Simulation summary

| formula | symmetry | case | theory | remark | result |
|---|---|---|---|---|---|
| indium bismuthide (InBi) | P4/nmm, no. 129 | - | LDA | doubtful | mean Fermi velocity 6.641 10⁵ m/s |
| Sn5S2Se3 | I4/mmm, no. 139 | at the lattice parameters of Pb5S2Se3 | r²SCAN | - | mean distance to the nearest neighbour 2.840 Å; mean distance from the Sn site to its 6 nearest neighbours 3.050 Å |
| MgGe4O9 | C2, no. 5 | - | r²SCAN | - | formation energy -1.89 eV/atom |
| barium gallium aluminum selenide (BaGaAlSe4) | P4/nbm, no. 125 | +1.5% biaxial strain parallel to (001) | HSE06+BSE | - | refractive index at 589 nm with excitons 2.581 |